HSE06 on r2SCAN geometries predicts that ZnO (P63mc) with As on 2.78% of the Zn sites (1.2×10²¹ cm⁻³) (periodic array of neutral dopants, at the undoped r2SCAN lattice, site symmetry m, no spin-orbit coupling) (remark: this method missed its lab check; another form is close in energy, and other methods may prefer it) has a calculated doped-minus-undoped band gap difference using the host-like band edges of 0.118 eV. HSE06 on r2SCAN geometries predicts that InAlP2 (space group P-4m2) with 12.5% of the Al atoms replaced by Ge (1.4×10²¹ cm⁻³) (chemically ordered alloy, periodic neutral impurities, r2SCAN lattice of the undoped host, spin-orbit coupling neglected) (remark: not checked against measurements; other states lie between the host-like edges) has a calculated doped-minus-undoped band gap difference using the host-like band edges of -0.009 eV and a calculated gap between occupied and unoccupied bands of the doped supercell at the sampled k-points of 0.132 eV. LAK on r2SCAN geometries predicts that MgZnO2:Al (space group Pmc2₁) with Al substituting 12.5% of Zn, [Al_Zn] = 2.6×10²¹ cm⁻³ (chemically ordered alloy, periodic neutral impurities, r2SCAN lattice of the undoped host, spin-orbit coupling neglected) (remark: the same calculation in HSE06 missed its lab check) has a calculated doped-minus-undoped band gap difference using the host-like band edges of 0.017 eV. TASK on r2SCAN geometries gives bromine-doped In2O3 (Ia-3) containing 4.8×10²⁰ cm⁻³ of substitutional Br_O (1.04% of that sublattice) (periodic charge-neutral doping, pristine r2SCAN lattice constants, SOC not included) (remark: the same calculation in HSE06 missed its lab check) a calculated doped-minus-undoped band gap difference using the host-like band edges of -0.020 eV. DFT (r2SCAN) predicts that Si (Fd-3m) doped with 0.781 at.% substitutional In (3.9×10²⁰ cm⁻³) (periodic charge-neutral doping, pristine r2SCAN lattice constants, SOC not included) (remark: the same calculation in HSE06 missed its lab check) has a calculated doped-minus-undoped band gap difference using the host-like band edges of -0.118 eV. TASK on r2SCAN geometries predicts that anatase TiO2 (I41/amd) doped with F on 1.56% of the O sites (9.1×10²⁰ cm⁻³) (periodic charge-neutral doping, pristine r2SCAN lattice constants, SOC not included) (remark: the same calculation in HSE06 missed its lab check) has a calculated doped-minus-undoped band gap difference using the host-like band edges of 0.089 eV. DFT (r2SCAN) gives rutile-phase GeO2 (space group P42/mnm) with 4.17% of the Ge atoms replaced by W (1.5×10²¹ cm⁻³) (periodic array of neutral dopants, undoped r2SCAN lattice, site symmetry mmm, no SOC) (remark: the same calculation in HSE06 missed its lab check; another form is close in energy, and other methods may prefer it; dopant states pin the Fermi level, so the carrier count is an estimate) a calculated doped-minus-undoped band gap difference using the host-like band edges of 0.203 eV. TASK on r2SCAN+rVV10 geometries gives hexagonal 2H-MoTe2 (P63/mmc) with Te sites 1.56% occupied by As (4.1×10²⁰ dopants/cm³) (neutral dopants periodically arranged in the layered bulk, cell fixed to the undoped r2SCAN+rVV10 one, spin-orbit interaction omitted) (remark: the same calculation in HSE06 missed its lab check) a calculated doped-minus-undoped band gap difference using the host-like band edges of -0.065 eV. LAK on r2SCAN geometries predicts that As-doped InP (F-43m, 6.25% of P sites substituted, 1.2×10²¹ cm⁻³) (without spin-orbit coupling, r2SCAN+rVV10 cell size and shape kept as before doping, periodically spaced neutral dopants) (remark: the same calculation in HSE06 missed its lab check) has a calculated doped-minus-undoped band gap difference using the host-like band edges of -0.032 eV. LAK on r2SCAN geometries gives F-43m GaAs containing 6.9×10²⁰ cm⁻³ of Tl_Ga defects (3.12% of Ga sites) (periodic charge-neutral doping, pristine r2SCAN lattice constants, SOC not included) (remark: the same calculation in HSE06 missed its lab check) a calculated doped-minus-undoped band gap difference using the host-like band edges of -0.055 eV. LAK on r2SCAN geometries gives BAs:Zn (F-43m, N_Zn = 5.7×10²⁰ cm⁻³, 1.56% of B sites) (neutral dopants arranged periodically, fixed undoped r2SCAN cell, without spin-orbit interaction) (remark: the same calculation in HSE06 missed its lab check) a calculated doped-minus-undoped band gap difference using the host-like band edges of -0.155 eV. HSE06 on r2SCAN geometries predicts that wurtzite CdSe (P63mc) with Ga on 2.78% of the Cd sites (4.9×10²⁰ cm⁻³) (periodic array of neutral dopants, at the undoped r2SCAN+rVV10 lattice, no spin-orbit coupling) (remark: this method missed its lab check) has a calculated doped-minus-undoped band gap difference using the host-like band edges of -0.120 eV.